Computed values

According to PBE0-D3(BJ)/SMD//B3LYP-D4, the combined attack of HF(aq) and H3O⁺(aq) that cleaves the Si–N bond in silicon nitride modeled as the cluster Si(NH2)F2-NH2 (3 extra explicit H2O, [preassociated etchant] = 1 M, associative mechanism) (remark: this method missed its lab check; in ωB97M-V/SMD it lies below a neighboring minimum, so is no barrier from that side) has a Gibbs energy of the first transition state relative to the separated reactants (Si-F forms and H transfer, 25 °C) of 16.4 kJ/mol, a Gibbs energy of the second transition state relative to the separated reactants (H transfer, 25 °C) of -63.4 kJ/mol and a Gibbs energy of the fourth transition state relative to the separated reactants (H transfer, 25 °C) of -120.3 kJ/mol.
At the ωB97M-V/SMD//B3LYP-D4 level, the aqueous HO2⁻ etch step that breaks the Ge-Si bond of the SiGe model cluster GeH2(SiH3)-SiH3 but not the etchant's O-O bond (3 additional explicit water molecules, 1 M etchant, direct pathway without adduct formation) (remark: this method missed its lab check; no saddle was found, so a constrained structure stands in for it) shows a Gibbs energy of the first transition state relative to the separated reactants (Ge-O forms and Ge-Si breaks, 25 °C) of 118.7 kJ/mol.